Calculated properties

* wolframite-type MgMoO<sub>4</sub>: HSE06 (on a learned potential's structures, which DFT didn't relax again where its forces were small, with any size correction from that potential's own relaxations, and in HSE06's lattice) (remark: here with no correction for the supercell's size) O vacancy migration barrier for 3D diffusion (HSE06) 2.44 eV
* Y<sub>2</sub>Ru<sub>2</sub>O<sub>7</sub> pyrochlore: a search for hops corrected in HSE06 (with a learned potential, which alone relaxed some or all structures) O vacancy migration barrier for 3D diffusion (HSE06) 0.68 eV
* BiInO4 (Cmmm): a search for hops corrected in HSE06 (with a learned potential, which alone relaxed some or all structures) (remark: here with no correction for the supercell's size) O vacancy migration barrier for 3D diffusion (HSE06) 1.23 eV
* LuZnFeO<sub>4</sub> (R3m, rhombohedral): HSE06 (on a learned potential's structures, which DFT didn't relax again where its forces were small, with any size correction from that potential's own relaxations, and in HSE06's lattice) (remark: here with no correction for the supercell's size) O vacancy migration barrier for 3D diffusion (HSE06) 2.37 eV
* BiGaO<sub>4</sub> (Cmmm, orthorhombic): HSE06 (on a learned potential's structures, which DFT didn't relax again where its forces were small, with any size correction from that potential's own relaxations, and in HSE06's lattice) (remark: here with no correction for the supercell's size) O vacancy migration barrier for 3D diffusion (HSE06) 1.80 eV